Computed values

r²SCAN gives LiTi2Pt3As3 (Cm) an E_form of -0.9 eV per atom.
r2SCAN+U gives Tl2ThUO6 (Fm-3m) an E_form of -2.8 eV per atom.
r2SCAN+U gives FeNbO4 (P-421m) an E_form of -2.5 eV per atom.
r2SCAN+U predicts that CuCrF6 (P2221) has an E_form of -2.3 eV per atom.
PBE predicts that Be2BC (R-3m) has an E_form of 0.0 eV per atom.
r²SCAN gives Heusler ScCo2Sn an E_form of -0.4 eV per atom.
PBE predicts that K3CuGe4 (Pmmn) has an E_form of -0.2 eV per atom.
r²SCAN predicts that TiMoB4 (P6/mmm) has an E_form of -0.7 eV per atom.
r²SCAN gives NaPtAs (P6_3/m) an E_form of -0.6 eV per atom.
r²SCAN gives CsGaO2 (Cmce) an E_form of -2.0 eV per atom.
PBE predicts that VCr4ReAs2 (P-4m2) has an E_form of 0.0 eV per atom.
r²SCAN predicts that Ag2Zn3ZrF12 (P4/mmm) has an E_form of -2.5 eV per atom.